Simulation summary

## vanadium palladium nitride (V3PdN) (space group Pm-3m)
PBEsol+DMFT results
max. long-lived d moment (PM state): 0.420 μ_B
max. instantaneous d moment: 1.919 μ_B
mass enhancement m*/m: 1.565

## Zr-Sn compound ZrSn2 (space group P6_422)
MACE-MPA-0 (machine-learned potential) results
remark: without LO-TO splitting
highest optical phonon frequency at Γ: 189 cm⁻¹

## tantalum gallium silicide (Ta2GaSi) (space group P6_3/mmc)
vdW-DF-C09 results
mean density of states in a window of roughly ±0.2 eV centred on EF: 0.549 states/eV per atom

## In-Pb compound In7Pb5 (space group Pmm2), (001) plane strained biaxially by +2.25%
HISS results
mean density of states in a window of roughly ±0.4 eV centred on EF: 0.422 states/eV per atom
half-trace of the in-plane stress tensor (compression negative): 0.642 GPa

## strontium yttrium oxide (Sr2Y2O5) (space group P4/mmm)
PBEsol results
heat of formation: -3.06 eV atom⁻¹

## CaGeAs2O8 (space group C2/m)
revTPSS results
electron effective mass: 0.43 m_0

## Al5GaN5Sb (space group P3m1)
r²SCAN+rVV10 results
unit-cell edge length a: 3.100 Å
unit-cell edge length c: 18.84 Å
crystal density: 4.197 g cm⁻³
average nearest-neighbor distance: 1.966 Å
shortest Sb–X distance (X in the first shell): 2.761 Å
maximum first-shell bond length around antimony: 3.100 Å

## nickel indium tin antimonide (Ni4InSn2Sb) (space group Pmm2)
r²SCAN results
mean density of states in a window of roughly ±0.2 eV centred on EF: 0.499 states/eV per atom
Voigt–Reuss–Hill shear modulus: 44.71 GPa
isotropic Young's modulus in the Voigt–Reuss–Hill (VRH) scheme: 119.4 GPa
isotropic Poisson ratio (VRH): 0.335
polycrystalline longitudinal elastic wave velocity vl: 4.457 km/s
polycrystalline transverse sound velocity: 2.220 km/s

## HfTaNb2Ni4Si8 (space group I4mm), spins alternating (101) planes
PBEsol results
net magnetization: 0.00 μB/atom

## manganese aluminum titanium oxide (MnAl2TiO6) (space group R3)
HLE17 results
remark: not the ground state
max. atomic spin moment ms: 4.590 μ_B

## ordered RuAsTe0.5Se0.5 (space group P-1)
PET-OMat-S (machine-learned potential) results
B0: 124 GPa

## potassium barium iridium oxide (K2BaIrO4) (space group I-4m2), (001) plane strained biaxially by +1%
optB88-vdW results
net magnetization: 0.00 μB/atom